Simulation summary

| formula | symmetry | method | result |
|---|---|---|---|
| Zn3C | R-3m | DFT-PBEsol | in-plane ρ0 × λ (⊥ c) 7.995 10⁻¹⁶ Ω m²; product of resistivity and electron mean free path along the c direction 11.97 10⁻¹⁶ Ω m² |
| MgHg4Se2Te3 | R3m | PET-OMat-S (machine-learned potential) | softest optical mode frequency at q = 0 (negative if unstable) 14.82 cm-1 |